At the r²SCAN level, SrGa2 in P6/mmm (face: (1 0 1), rich: Sr) shows a surface energy of the lowest termination of (101) at the Sr-rich limit of 0.55 J/m² and a work function of the lowest termination of (101) at the Sr-rich limit of 2.38 eV.